Simulation summary

At the PBE level, Hf4AlN3 (P63/mmc) (remark: doubtful: it includes the strain energy of another functional's geometry) shows a formation energy of -1.5 eV/atom.

At the PET-MAD-S 1.6 (machine-learned potential) level, HfZr3TiN5 (Cm) shows a formation energy of -1.9 eV/atom.

According to r2SCAN, TiPdZn2 (Fm-3m) has a formation energy of -0.4 eV/atom.

At the PBE level, TaMoN (R3m) shows a formation energy of -0.5 eV/atom.

According to PBEsol, LiNbNCl (P-6m2) has a formation energy of -0.9 eV/atom.

According to PBEsol+D3, AuCu2AsTe4 (P-42m) (remark: doubtful: it includes the strain energy of another functional's geometry) has a formation energy of 0.1 eV/atom.

At the PBE+D3 level, Ga5Al3Se8 (P3m1) (remark: doubtful: it includes the strain energy of another functional's geometry) shows a formation energy of -0.7 eV/atom.

At the PBEsol level, SnZnO2 (P3m1) shows a formation energy of -1.2 eV/atom.

According to PET-MAD-S 1.6 (machine-learned potential), HfW2MoN4 (P3m1) has a formation energy of -0.6 eV/atom.

At the PBE level, PdZnP4 (Pc) (remark: doubtful: it includes the strain energy of another functional's geometry) shows a formation energy of -0.2 eV/atom.

At the PBE level, PtPdNi2Si4 (Pm) (remark: doubtful: it includes the strain energy of another functional's geometry) shows a formation energy of -0.5 eV/atom.

According to r2SCAN, ordered In0.5GaAl0.5O3 (R3) has a formation energy of -2.3 eV/atom.

According to WC, AgBi2 (I4/mmm) (remark: doubtful: it includes the strain energy of another functional's geometry) has a formation energy of 0.1 eV/atom.

According to r2SCAN, PbSn4Se5 (I4/mmm) has a formation energy of -0.5 eV/atom.

According to r2SCAN, ordered Ta0.5Nb0.5Mo2P3 (Cm) has a formation energy of -0.8 eV/atom.

At the PBEsol level, BaGeZr2O6 (Pmm2) shows a formation energy of -2.9 eV/atom.